{"formula": "SrSnV₂O₈", "sg": "P-3m1", "xc": "PBEsol", "calculated band gap [eV]": 3.18}
{"formula": "SrLaPdIn", "sg": "F-43m", "xc": "PET-MAD-S 1.6 (machine-learned potential)", "elastic constant C11 [GPa]": 56.99, "elastic constant C12 [GPa]": 42.81, "elastic constant C44 [GPa]": -8.90}